HISS run on interstitial hydrogen near the interface between amorphous HfO2 and the underlying amorphous InGaZn4O7, 3.4 Å into the amorphous InGaZn4O7 from interface 1, bonded to 1 O at charge +1, bonded to 2 Zn at charge -1 (remark: one site in one model; shallow levels aren't counted) finished: stable charge across the gap of amorphous InGaZn4O7 = 1 e
HISS run on interstitial H near the interface of amorphous Al2O3 on amorphous InGaZn4O7, 1.1 Å into the amorphous Al2O3 from interface 1, bonded to 1 O at charge +1, bonded to 1 Ga + 1 Zn at charge -1 (remark: one site in one model; shallow levels aren't counted) finished: stable charge across the gap of amorphous InGaZn4O7 = 1 e